{"compound": "a-Sn₀.₁₃Ge₀.₄₈Te₀.₂₃Se₀.₁₆", "method": "r²SCAN with HSE06's shift", "remark": "a learned potential made the glass; this method failed a lab check: Tauc gap, between like materials", "theoretical E_Tauc [eV]": 0.416}
{"compound": "a-Ge–Sb–Se (25 at.% Ge, 25 at.% Sb and 50 at.% Se)", "method": "r²SCAN with HSE06's shift", "remark": "a learned potential made the glass; this method failed a lab check: Tauc gap, between like materials", "theoretical E_Tauc [eV]": 0.912}
{"compound": "amorphous Al54Si46 oxynitride with 19% N", "method": "r²SCAN+rVV10", "remark": "a learned potential made the glass", "density (d) [g/cm³]": 2.820, "Young's modulus E [GPa]": 126, "average cation coordination number": 4.22, "mean bond length ⟨d⟩ [Å]": 1.753, "energy of formation [eV per atom]": -2.66}
{"compound": "a-Si₀.₈₃Ba₀.₁₇O₁.₈₃", "method": "r²SCAN+rVV10", "remark": "a learned potential made the glass", "density (d) [g/cm³]": 2.926, "Young's modulus E [GPa]": 53.4, "average cation coordination number": 4.53, "mean bond length ⟨d⟩ [Å]": 1.957, "energy of formation [eV per atom]": -3.04}
{"compound": "amorphous silicon magnesium oxynitride (Mg/(Si+Mg) = 0.16, N/(N+O) = 0.69)", "method": "DFT (r2SCAN)", "remark": "a learned potential made the glass", "static k value": 7.89}
{"compound": "amorphous Y83Sr17 oxynitride with 48% N", "method": "r²SCAN with HSE06's shift", "remark": "a learned potential made the glass", "theoretical E_Tauc [eV]": 2.62, "index of refraction at 633 nm": 2.337}
{"compound": "amorphous In77Si23 oxide", "method": "r²SCAN+rVV10", "remark": "a learned potential made the glass", "density (d) [g/cm³]": 5.883, "Young's modulus E [GPa]": 93.7, "average cation coordination number": 5.25, "mean bond length ⟨d⟩ [Å]": 2.065, "energy of formation [eV per atom]": -2.08}
{"compound": "a-Ta₀.₅₁Si₀.₄₉O₂.₂₅₅", "method": "r²SCAN+rVV10", "remark": "a learned potential made the glass", "density (d) [g/cm³]": 4.941, "Young's modulus E [GPa]": 72.5, "average cation coordination number": 4.66, "mean bond length ⟨d⟩ [Å]": 1.801, "energy of formation [eV per atom]": -2.98}